(1 1 0)-oriented MnFe$_2$Ni surface [P4mm], film 5.2 angstroms in thickness / PET-OMat-S (machine-learned potential) / surface energy 2.4 J/m^2
NiAs-type AlP [P63/mmc], (10-10) surface, 15.5 Å film / hybrid DFT (HSE06) (remark: doubtful: it includes the strain energy of another functional's geometry) / surface energy 1.2 J/m^2
SnGe7C2 [I-4m2], (100) surface, 3.7 Å film / DFT (r2SCAN) / surface energy 0.7 J/m^2
(0 1 0)-oriented SnSeTe surface [Pnma], film 8.0 angstroms in thickness / WC (remark: doubtful: it includes the strain energy of another functional's geometry) / surface energy 0.3 J/m^2
BaIrGaO6 [P312], (11-20) surface, 10.4 Å film / TM (remark: doubtful: it includes the strain energy of another functional's geometry) / surface energy 0.7 J/m^2
YAl [Pm-3m], (110) surface, 10.1 Å film / HSEsol (remark: doubtful: it includes the strain energy of another functional's geometry) / surface energy 1.2 J/m^2
Ir3Pt [P4/mmm], (110) surface, 5.8 Å film / r2SCAN+SOC (remark: doubtful: it includes the strain energy of another functional's geometry) / surface energy 2.8 J/m^2
NiCu5 [Amm2], (010) surface, 5.0 Å film / vdW-DF2 (remark: doubtful: it includes the strain energy of another functional's geometry) / surface energy 1.1 J/m^2
Ti5WCo4 [P4/mmm], (110) surface, 4.3 Å film / SevenNet-l3i5 (machine-learned potential) / surface energy 1.7 J/m^2
(1 0 0)-oriented Mg$_2$HgZn$_2$Se$_5$ surface [I$\bar{4}$m2], film 4.1 angstroms in thickness / DFT (r2SCAN) / surface energy 0.3 J/m^2
(0 0 1)-oriented Ti$_2$Rh surface [I4/mmm], film 9.7 angstroms in thickness / DFT (PBEsol) / surface energy 2.8 J/m^2
(11$\bar{2}$0)-oriented CsLuTe$_2$ surface [P6$_3$/mmc], film 11.0 angstroms in thickness / PET-OMat-S (machine-learned potential) / surface energy 0.3 J/m^2
Ni3Fe [P4/nmm], (100) surface, 6.1 Å film / DFT (r2SCAN) / surface energy 2.5 J/m^2
(1 0 1)-oriented Ta$_4$PtNi surface [P4/mcc], film 3.9 angstroms in thickness / DFT (PBEsol) / surface energy 2.8 J/m^2
(1 0 0)-oriented Mg$_6$AuZn surface [I4/mmm], film 6.8 angstroms in thickness / DFT (PBEsol) / surface energy 0.8 J/m^2
(0 0 1)-oriented ReSeTe surface [F$\bar{4}$3m], film 5.1 angstroms in thickness / DFT (r2SCAN) / surface energy 0.6 J/m^2